r2SCAN+rVV10 predicts that the ZrSi(010)/MgO(100) interface (remark: this method failed a lab check: work of separation) has an interface separation energy of 0.560 J/m^2.

r2SCAN+rVV10 gives the Pd4Se(001)/Cu(100) interface an interface separation energy of 3.42 J/m^2, a shortest interfacial contact distance of 2.43 Å and a work function difference (Pd4Se minus Cu) of 0.231 eV.